First-principles data

According to ωB97M-V//ωB97X-D3(BJ), gaseous As(NH2)(OtBu)2 (name: aminobis(tert-butoxy)arsine) (remark: the ion is at best metastable) has an As(4p) character of the attached electron's orbital at the anion's equilibrium geometry of 71 %, an O(2p) character of the attached electron's orbital at the anion's equilibrium geometry of 14 %, a N(2p) character of the attached electron's orbital at the anion's equilibrium geometry of 10 % and a r$_{rms}$ of the extra electron's orbital in the relaxed anion of 1.8 Å.